formula	system	functional	remark	distance from the Mn atom to its nearest neighbour, Se (charge 0) [Å]
2H-molybdenum(IV) selenide	Mn interstitial defect (Mn_i)	r2SCAN+rVV10	this charge state isn't settled	2.55